Compound, Symmetry, System, expt., Theory, Static permittivity
BaIn2O4, #141, -, -, PBEsol, 11.2
Na3AgBr3I, #8, -, -, r²SCAN, 4.3
SrTiSi2O7, Cmcm, -, -, r²SCAN, 9.6
MgNb2O6, #38, -, "MgNb2O6 (Pbcn): static permittivity = 21.4 (ceramic, at microwave frequencies)", PBEsol, 7.2
In2TiF6, #12, +1.5% [001]/[010] shear strain, -, PBEsol, 27.8
CdB2ZrS3O3, #1, -, -, PBEsol, 11.9
SrWO4, #88, same cell size and shape as BaWO4, "unstrained SrWO4 (I41/a): static permittivity = 7.9 (ceramic, microwave frequency)", PBEsol, 14.5
BaO, #216, -, BaO (Fm-3m): static permittivity = 34 (298 K), PBEsol, 9.5
LaSF, #194, -, -, r²SCAN, 20.0
KC2O2, C2/m, -, -, PBEsol, 5.1
LiRhS2, P-3m1, +3% shear strain between [0001] and [1-100], -, r2SCAN+D3(BJ), 16.5
Ca2Ge3O8, C2/m, -, -, PBEsol, 10.8